DFT results

formula  space group  case  method  result
1T-titanium(IV) selenide  P-3m1  -  r2SCAN+D4  E_form -1.3 eV atom⁻¹
vanadium manganese antimonide VMnSb  P4/nmm  -  r2SCAN+rVV10  E_form -0.2 eV atom⁻¹
GaNbMoO7  Cm  no spin  r2SCAN+rVV10  average volume per atom 13 A^3/atom
Mo8O21  C2  -  r2SCAN+U  maximum atomic magnetic moment μ_max 0.92 μB; saturation magnetization 0.00 T; lowest energy among non-FM spin configurations, referenced to FM -4 meV per magnetic atom
aluminum niobium oxide AlNb2O6  P42/mnm  -  DFT (r2SCAN)  crystal density 5.31 g/cm^3; energy relative to competing phases 29 meV atom⁻¹; cohesive energy of the solid 6.68 eV atom⁻¹
titanium nickel boride Ti2NiB3  P-3m1  -  DFT (r2SCAN)  maximum atomic magnetic moment μ_max 0.38 μB; saturation magnetization 0.00 T; absolute value of the spin polarization at EF 0.00 %; lowest energy among non-FM spin configurations, referenced to FM -5 meV per magnetic atom
zirconium tungsten sulfide ZrWS5  P4/n  -  r2SCAN+rVV10  E_form -0.8 eV atom⁻¹
iron aluminum germanide Fe6Al9Ge  P4/nmm  -  DFT (r2SCAN)  average volume per atom 12 A^3/atom
niobium vanadium oxide NbVO5  Cm  -  DFT (r2SCAN)  E_form -2.6 eV atom⁻¹
Sr7V8O24  Pm-3m  -  DFT (r2SCAN)  net spin moment 0.0 μ_B/atom
iron tungsten chloride FeWCl6  P-31m  -  r2SCAN+U+rVV10  shear elastic modulus 8 GPa; Young's modulus 21 GPa
lanthanum yttrium sulfide La2YS5  P21/m  non-spin-polarized  r2SCAN+rVV10  E_form -2.3 eV atom⁻¹
ytterbium scandium sulfide YbSc2S4  Pnma  (001) surface plane  DFT (r2SCAN)  vacuum work function 4.3 eV
calcium ruthenium oxide Ca3RuO5  P-1  -  DFT (r2SCAN)  maximum atomic magnetic moment μ_max 1.10 μB; saturation magnetization 0.00 T
thorium iridium telluride Th2IrTe  P63/mmc  -  r2SCAN+rVV10  crystal density 11.14 g/cm^3; cohesive energy of the solid 6.96 eV atom⁻¹; density of states at the Fermi level 0.756 per eV per atom
TiNbSn2  P2/m  -  DFT (r2SCAN)  average volume per atom 20 A^3/atom